Computed values

With r²SCAN+SOC, we obtain for the CaPt3Si(100) surface (space group I4mm, no. 107) (6.0 Å film) a vacuum work function of 4.16 eV.
Calculations on an atomically thin sheet of NbSn2S6 (space group C2/m, no. 12) (1 layer) with HISS (remark: doubtful) yield a vacuum work function of 5.89 eV.
Calculations on the (11-20) surface of KO3Br (space group R3m) (11.9 Å film) with HSE06@PBE yield an ionisation energy of 7.52 eV.
Calculations on Mg2La3Pt2AuIn (space group Amm2, no. 38) with v2-sregTM yield a mean density of states in a window of roughly ±0.2 eV centred on E_F of 0.704 states/eV per atom.